Within r2SCAN+U and PBEsol+U, PtCrSbO6 (P42nm) is found to have a static dielectric constant of 11.5.
rhombohedral yttrium oxide chloride was studied in r2SCAN and r2SCAN+rVV10, where its static dielectric constant equals 7.5.
tetragonal Cu4TiTe4 (I-42m) was studied in r2SCAN meta-GGA, where its static dielectric constant equals 12.7.
Within r2SCAN and r2SCAN+rVV10, monoclinic palladium disulfide (C2/m) is found to have a static dielectric constant of 18.1.
Within r2SCAN meta-GGA, monoclinic molybdic anhydride (Pc) is found to have a static dielectric constant of 20.3. In the lab, MoO3 (Pnma) shows a static permittivity of 35 (298 K).
monoclinic MgIn2F4 (C2/c) was studied in r2SCAN meta-GGA, where its static dielectric constant equals 16.1.
tetragonal Sc2IrO6 (P42/mnm) was studied in r2SCAN and HSE06, where its static dielectric constant equals 26.2.
monoclinic MgPd2F8 (C2/m) was studied in r2SCAN and HSE06, where its static dielectric constant equals 6.2.
Within r2SCAN meta-GGA, tetragonal aluminium thiophosphate (I-4) is found to have a static dielectric constant of 7.0.
β1-K2ThF6 was studied in r2SCAN meta-GGA, where its static dielectric constant equals 8.0.
AlRuO4 (P21/c) was studied in PBEsol+U, where its static dielectric constant equals 24.9.
Within PBEsol+U, orthorhombic Mg3VO4 (Cmmm) is found to have a static dielectric constant of 10.0.
Cs2MoO2S2 (P21/c) was studied in r2SCAN and r2SCAN+rVV10, where its static dielectric constant equals 6.1.
Within r2SCAN meta-GGA, cubic K4Al3Si3O12Cl (P-43n) is found to have a static dielectric constant of 4.4.
Within r2SCAN and r2SCAN+rVV10, cubic Ba4TiP4 (P-43n) is found to have a static dielectric constant of 18.1.
CuMnGaS3 (Cm) was studied in r2SCAN and HSE06, where its static dielectric constant equals 8.5.